First-principles data

According to r2SCAN+rVV10, a surface O atom (bonded to 2 Ga, and to Hf of the adsorbate; 1.7 Å below the adsorbate-free surface's top heavy atom) beside the adsorbed product of the step O-H* + Hf(NMe2)4 → O-Hf(NMe2)3* + HNMe2 on hydroxylated (010) face of beta-Ga2O3 bearing 5.8 terminal and 5.8 bridging OH groups per square nanometer (areal coverage of 0.73 per square nanometer) (remark: the product may have lower forms) has a shortest O–Ga bond of 1.82 Å, an O-Ga bond length (max) of 1.97 Å and an oxygen–hafnium bond distance to the adsorbate of 2.16 Å.